Simulation summary

* Th3Co3Sn2Pb [Amm2]: DFT (r2SCAN) formation energy per atom -0.38 eV/atom
* In4GaAs2Sb3 [R3m]: PET-OMat-S (machine-learned potential) formation energy per atom -0.12 eV/atom
* molybdenum phosphide [P-6m2]: DFT-PBEsol formation energy per atom -0.77 eV/atom
* sudburyite (palladium antimonide): MACE-MPA-0 (machine-learned potential) formation energy per atom -0.45 eV/atom
* AlB3N2P2 [Cm]: PBE+D3(BJ) formation energy per atom -0.31 eV/atom
* La3Sc [P63/mmc]: DFT-PBE (remark: doubtful: it includes the strain energy of another functional's geometry) formation energy per atom 0.11 eV/atom
* monoclinic InGaO3 [C2/m]: DFT-PBE (remark: doubtful: it includes the strain energy of another functional's geometry) formation energy per atom -1.64 eV/atom
* GeBi2Se2Te2 [R3m], 2D form, number of layers: 1: LAK (remark: doubtful: it includes the strain energy of another functional's geometry) formation energy per atom -0.08 eV/atom
* SnGe3O8 [P2]: PBE+D3 formation energy per atom -1.56 eV/atom
* MgLiBi [F-43m]: DFT-PBE formation energy per atom -0.27 eV/atom
* γ-lithium boron nitride: MACE-MPA-0 (machine-learned potential) formation energy per atom -0.86 eV/atom; vs lab value: Li3BN2 (phase not stated): formation enthalpy = -534.5 kJ/mol (298 K, oxide melt solution calorimetry)
* La5YTa2O14 [C2/m]: MACE-MPA-0 (machine-learned potential) formation energy per atom -3.54 eV/atom
* Sr2HfTiO6 [P4/mmm]: DFT-PBEsol formation energy per atom -3.29 eV/atom
* phenacite-type germanium nitride: DFT (r2SCAN) formation energy per atom -0.16 eV/atom; vs lab value: Ge3N4 (phase not stated): formation enthalpy = -61.9 kJ/mol (298 K)
* MgCd2Co3O6 [Cm]: DFT-PBEsol (remark: doubtful: it includes the strain energy of another functional's geometry) formation energy per atom -1.06 eV/atom
* Y2ScInGa2N6 [Cm]: r2SCAN+SOC (remark: doubtful: it includes the strain energy of another functional's geometry) formation energy per atom -0.97 eV/atom
* TiNiGe2 [Pmn21]: DFT (r2SCAN) formation energy per atom -0.30 eV/atom
* Al3BP4 [P-43m]: PET-OMat-S (machine-learned potential) formation energy per atom -0.42 eV/atom
* ScInGa2N4 [P1]: RPBE (remark: doubtful: it includes the strain energy of another functional's geometry) formation energy per atom -0.42 eV/atom
* MoSiC2 [P63mc]: DFT (LDA) formation energy per atom 0.29 eV/atom
* Hf3ZrO8 [P1]: AM05 (remark: doubtful: it includes the strain energy of another functional's geometry) formation energy per atom -3.54 eV/atom
* KYS2 [R-3m]: DFT-PBE formation energy per atom -1.92 eV/atom
* MoGeC2 [P3m1]: PET-OMat-S (machine-learned potential) formation energy per atom 0.51 eV/atom
* TaNiAl2 [I-4m2]: SevenNet-l3i5 (machine-learned potential) formation energy per atom -0.37 eV/atom
* ZrPtGe2 [Pmn21]: optB88-vdW (remark: doubtful: it includes the strain energy of another functional's geometry) formation energy per atom -0.56 eV/atom
* K2LiP [Cmcm]: DFT (LDA) formation energy per atom -0.44 eV/atom
* MoW2GeSi5 [Cm]: DFT-PBEsol formation energy per atom -0.42 eV/atom
* strontium chloride [P-62m]: DFT-PBEsol formation energy per atom -2.56 eV/atom; vs lab value: SrCl2 (cubic, Fm-3m): formation enthalpy = -828.9 kJ/mol (298 K)
* Li2ReCl6 [R-3], 2D form, number of layers: 1: DFT (LDA) (remark: doubtful: it includes the strain energy of another functional's geometry) formation energy per atom -1.41 eV/atom
* BaCu2Bi2O8 [R-3]: DFT-PBE (remark: doubtful: it includes the strain energy of another functional's geometry) formation energy per atom -0.87 eV/atom
* TiSnSe4 [P2/m]: r2SCAN+SOC (remark: doubtful: it includes the strain energy of another functional's geometry) formation energy per atom -0.78 eV/atom
* Sc2Ge2Se5 [P-3m1], 2D form, number of layers: 1: MACE-MPA-0 (machine-learned potential) (remark: doubtful: it includes the strain energy of another functional's geometry) formation energy per atom -0.99 eV/atom